Simulation summary

Formula  System  Method  Remark  min. Ti-O bond distance [Å]  Maximum Ti–O bond length [Å]  Shortest Ti–Ni_surf bond distance [Å]  Longest Ti–Ni(surf) bond length [Å]  Height relative to the topmost heavy atom of the surface before adsorption [Å]
bare NiSi(010), in the setting Pnma, whose b is the shortest axis  Ti atom (bonded to 4 O, and to 2 Ni of the surface) of intact adsorbed Ti(OMe)4, coverage 0.89 per nm²  r2SCAN+rVV10  the thin slab distorts; the surface is metastable, as it has a lower form; partly dissociated, with a bond stretched by over 18%  1.77  2.21  2.36  3.23  1.6